Simulation summary

HCOOH adsorbate on the Ir(111) slab with a pre-existing adlayer of 1.9 Cp rings/nm², cell cross-section 1.61 nm^2 by rev-vdW-DF2 (remark: the layer has a lower arrangement that the search missed) → minimum bond length from adsorbed-species oxygen to surface iridium 2.23 Å, d_max(O-C) within the adsorbate 1.31 Å, intra-adsorbate C–H bond length 1.10 Å, intra-adsorbate O–H bond length 1.03 Å